Simulation summary

sodalite-type Ca4Al6O13, Ni_Al center, 1 out of 12 by DFT-LDA -> total spin moment per cell 3 μB, largest atomic spin magnetic moment 1.762 μB
monoclinic MgAu2F8 (P21/c, No. 14), Bi_Mg center, 1 out of 4 by r2SCAN meta-GGA -> total spin moment per cell 1 μB, largest atomic spin magnetic moment 0.616 μB
MgAg2SiS4 (I-42m), neutral Mg-on-Si antisite, 32-atom cell by DFT (PBEsol) (remark: doubtful: the moment doesn't fit the electron count, so bands are partly filled on this k-mesh) -> total spin moment per cell 0.904 μB, largest atomic spin magnetic moment 0.060 μB
Li2O (Pnma), P substituting for O, 1 in 16 by DFT (PBEsol) -> total spin moment per cell 1 μB, largest atomic spin magnetic moment 0.364 μB